Task: estimate the r2SCAN+rVV10 result for one HCl molecule in low-k organosilicate glass (SiCOH) with a 2:3 CH3:Si ratio (Si27C18O45H54 supercell) (most favorable site in one cell, center to nearest glass atom 2.92 Å before insertion, shortest contact after insertion 1.91 Å for H–O, no thermal motion) (remark: the glass is a bond-switching model).
Answer: net charge of the molecule from Bader analysis -0.02 e, internuclear distance of the molecule's bond 1.301 Å, maximum host-atom displacement 0.13 Å and strain energy stored in the glass 0.03 eV

Task: estimate the r2SCAN+rVV10 result for one HCl molecule in SiO2 in non-crystalline form (most favorable site in one cell, center to nearest glass atom 3.35 Å before insertion, shortest contact after insertion 2.17 Å for H–O, no thermal motion) (remark: a learned potential made the glass).
Answer: net charge of the molecule from Bader analysis 0.01 e, internuclear distance of the molecule's bond 1.288 Å, maximum host-atom displacement 0.06 Å and strain energy stored in the glass 0.02 eV